InVF$_{4}$ [C2/c, monoclinic] was studied in r2SCAN+U, where its pressure coefficient dω/dp of the highest optical phonon equals 2.0 cm-1/GPa, its Gruneisen parameter of the highest phonon mode equals 0.12, its smallest Gruneisen parameter of phonon modes at 50 cm-1 and above equals -0.07 and its B$_{0}$ equals 34 GPa.
Nb$_{2}$CS MAX phase was studied in r2SCAN, where its pressure coefficient dω/dp of the highest optical phonon equals 3.6 cm-1/GPa, its Gruneisen parameter of the highest phonon mode equals 1.10, its smallest Gruneisen parameter of phonon modes at 50 cm-1 and above equals 0.78 and its B$_{0}$ equals 195 GPa.
SrIn2P2 [P63/mmc] was studied in r2SCAN+rVV10, where its pressure coefficient dω/dp of the highest optical phonon equals 5.2 cm-1/GPa, its Gruneisen parameter of the highest phonon mode equals 1.06, its smallest Gruneisen parameter of phonon modes at 50 cm-1 and above equals 0.6 and its B$_{0}$ equals 59 GPa.
Within r2SCAN, Ni$_{2}$GeSi [P2$_{1}$/m, monoclinic] is found to have a pressure coefficient dω/dp of the highest optical phonon of 3.1 cm-1/GPa, a Gruneisen parameter of the highest phonon mode of 1.29, a smallest Gruneisen parameter of phonon modes at 50 cm-1 and above of 1.29 and a B$_{0}$ of 161 GPa.
Hf$_{3}$Zn$_{3}$N [Fd$\bar{3}$m, cubic] was studied in r2SCAN, where its pressure coefficient dω/dp of the highest optical phonon equals 5.4 cm-1/GPa, its Gruneisen parameter of the highest phonon mode equals 1.42, its smallest Gruneisen parameter of phonon modes at 50 cm-1 and above equals 1.0 and its B$_{0}$ equals 150 GPa.
gurimite (Ba$_{3}$V$_{2}$O$_{8}$) was studied in r2SCAN, where its pressure coefficient dω/dp of the highest optical phonon equals 4.1 cm-1/GPa, its Gruneisen parameter of the highest phonon mode equals 0.37, its smallest Gruneisen parameter of phonon modes at 50 cm-1 and above equals 0.19 and its B$_{0}$ equals 78 GPa.